First-principles data

CoPdP(100) surface (P4/nmm, No. 129), 5.3 Å film / PBEsol / calculated electronic band gap 0.00 eV
ZrCu2Si2 (I4/mmm) / LDA / density of states within about 0.2 eV of the Fermi energy 0.259 states/eV per atom